DFT results

Within GGA-PBEsol, K2Li4AsSb in Pmm2 is found to have an average electron effective mass of 0.23 m0.
Bi3Li12Sb in #221 was studied in TASK, where its average electron effective mass equals 0.32 m0.
Al5As2P3 in R3m was studied in r²SCAN, where its average electron effective mass equals 0.33 m0.
Within vdW-DF3-opt1, CdMgGe2P3As in #1 is found to have an average electron effective mass of 0.09 m0.
Cu2LiNaBr4 in #23 was studied in HSEsol (remark: doubtful: it relaxed to a cell whose proportions differ from the given one's by over 8%), where its average electron effective mass equals 0.49 m0.
Within GGA-PBEsol, B4AsP3 in #8 is found to have an average electron effective mass of 0.34 m0.
Within GGA-PBEsol, TlLiBr2 in #63 is found to have an average electron effective mass of 0.47 m0.
CaB2Se4 in #66 was studied in r²SCAN+rVV10, where its average electron effective mass equals 0.47 m0.